crystal; symmetry; system; method; remark; result; expt.
MoNb2O8; Cmm2; -; DFT (PBEsol); -; energy of formation -2.42 eV/atom; -
CaO3; Aea2; +1.5% (001) biaxial strain, out-of-plane dimension fixed; PBE0; -; calculated band gap 5.35 eV; -
UK2O4; I4/mmm; -; hybrid DFT (HSE06); -; calculated smallest direct gap 4.140 eV; -
ordered Sr0.5Ca0.5PbO3; Pmc2_1; in the unit cell of SrCaTi2O6; hybrid DFT (HSE06); -; calculated band gap 2.77 eV; -
PdPtFe2; P4/mmm; -; HISS; "doubtful: it relaxed to a cell whose proportions differ from the given one's by over 8%; without LO-TO splitting"; top optical phonon 228 cm-1; -
AuCoBa2N; P4/mmm; -; DFT (r2SCAN); -; lowest optical phonon at the zone centre (negative if imaginary) 40.85 cm⁻¹; -
TcKRb2O4; I-4; at 2.5 GPa; DFT (r2SCAN); -; "lowest optical phonon at the zone centre (negative if imaginary) 69.77 cm⁻¹; mean electronic relative permittivity 3.186; long-wavelength refractive index (mean over directions) 1.785"; -
A15 AlMo3; -; -; DFT (r2SCAN); -; "highest zone-centre vibration of the computed cell 352.7 cm⁻¹; Poisson's ratio (Hill average) 0.270; longitudinal speed of sound in a polycrystal 6.891 km/s; transverse speed of sound in a polycrystal 3.866 km/s; elastic Debye temperature 517.4 K"; -
FeLaBaO4; I4mm; -; MACE-MPA-0 (machine-learned potential); without LO-TO splitting; top optical phonon 519 cm-1; -
SiSO; I2_12_12_1; -; BLYP; doubtful: it includes the strain energy of another functional's geometry; energy of mixing from SiS2 and SiO2 in the I-42d structure 97.86 meV/atom; -
ordered In0.5Al0.5N; R-3m; at 6 GPa; rMGGAC; -; calculated smallest direct gap 3.466 eV; In0.5Al0.5N (alloy, wurtzite, P63mc): optical gap 2.56 eV (film, sputtered on sapphire, degenerate n-type 10^20-10^21 cm-3, Burstein-Moss shifted)
Rb3BAs2; C2/c; at 3 GPa; GW (G0W0@PBEsol); -; calculated smallest direct gap 2.953 eV; -